* ZrRe2 (P63/mmc): DFT (PBEsol) energy of formation -0.35 eV per atom